Computed values

compound, case, functional, remark, "σ_p (direct multiphonon, 300 K, q = -1) [cm²]"
GaN (gallium mononitride), "Hᵢ-P_N pair, overall spin moment 1 μB when the defect charge is 0, 0 μB when it is -1, metastable arrangement when it is 0", r2SCAN + one-dimensional multiphonon theory with HSE06 coupling, "one charge is never the lowest (negative U); other routes probably dominate; such values missed their lab check badly, and real capture can be far faster", 2.6e-16